## tetragonal Rh2TlAs2 [I4/mmm]
PBEsol results
K_0: 65 GPa

## triclinic CsAlAs2Se5 [P1]
r2SCAN results
K_0: 14 GPa

## tetragonal CsKSi2 [I41/acd]
HSE06 results
computed direct band gap: 1.98 eV
computed E_gap with SO coupling: 1.83 eV

## triclinic Cs12As4Se11 [P1]
HSE06+D3 results
magnetization M: 0.00 μB per atom

## trigonal SnV2Br6 [P321]
r²SCAN+rVV10 results
density: 4.42 g/cm^3
crystal binding energy relative to isolated atoms: 3.50 eV atom⁻¹

## tetragonal MnNb2O3 [P4/mmm]
PBEsol results
shear modulus: 129 GPa
E-modulus: 329 GPa

## rhombohedral RbDySe2 [R-3m], (0001) surface plane
r²SCAN+rVV10 results
surface energy σ: 0.60 J/m²

## triclinic Ag4PbMg7Ga4Se16 [P1]
HSEsol results
average volume per atom: 25.4 A^3/atom

## FeOCl-type titanium(III) oxychloride, (001) surface plane
r2SCAN results
surface energy σ: 0.03 J/m²

## monoclinic CaHf15C8N8 [Pm], (010) surface plane
r2SCAN results
r²SCAN adsorption energy E_ads of molecularly adsorbed CH4: -0.13 eV

## TiNb4S9 [P63/mmc]
LDA results
shear modulus: 41 GPa
E-modulus: 102 GPa

## CdIn2SnP4 [I-4]
DD-r²SCANH with spin-orbit coupling results
minimum direct energy gap less the fundamental gap with the dielectric-dependent hybrid DD-r²SCANH: 0.00 eV

## Na3LiP4O12 [C2]
r2SCAN results
shear modulus: 27 GPa
E-modulus: 67 GPa

## tetragonal Pd4InAl [P4/nmm], (001) surface plane
RPBE results
ΔE_H (RPBE): 0.03 eV

## monoclinic Cs2SnTe3 [C2/m], (11-1) surface plane
r2SCAN results
surface energy σ: 0.10 J/m²

## cubic Fe7Co9 [Pm-3m]
r2SCAN results
density: 8.42 g/cm^3
ΔE vs. competing phases: 12 meV atom⁻¹
crystal binding energy relative to isolated atoms: 4.88 eV atom⁻¹
Fermi-level density of states: 0.65 per eV per atom